Simulation summary

Compound  Space group  Case  Theory  Remark  Result
ZnMg3S3Se  R3m  +0.5% biaxial strain in the (11-20) plane  PBEsol  without LO-TO splitting  ω_max(Γ) 387 cm⁻¹
cobalt monogermanide (CoGe)  No. 191  -  MACE-MPA-0 (machine-learned potential)  -  lowest zone-center optical phonon frequency (negative if imaginary) 44.05 cm⁻¹
IrRuGeSi  No. 99  -  SG4  -  atomic volume 13.4 Å3/atom
Ta7Zr  No. 123  -  PBEsol  without LO-TO splitting  ω_max(Γ) 188 cm⁻¹
TlRb2NaF6  No. 148  -  vdW-DF3-opt1  -  atomic volume 16.8 Å3/atom
SnAlMo3Nb3  No. 146  -  optB86b-vdW  -  DOS within ~0.2 eV of E_F 0.710 states/eV per atom
Ti2Pd3  C2/m  -  PBEsol  -  room-temperature resistivity 58.3 micro-ohm cm
InCu4La  No. 216  -  PBEsol  without LO-TO splitting  ω_max(Γ) 228 cm⁻¹
SnGe  P-6m2  +1.5% uniaxial strain along [0001]  LDA  -  atomic volume 27.5 Å3/atom
CuCs5O2Te  No. 123  0.5 GPa  HSE06  -  calculated energy band gap 1.94 eV
HgAs2S4  No. 12  -  r2SCAN50  -  calculated energy band gap 4.30 eV
ZrAg2In4  P4/mmm  -  r2SCAN+rVV10  -  formation energy per atom -0.20 eV/atom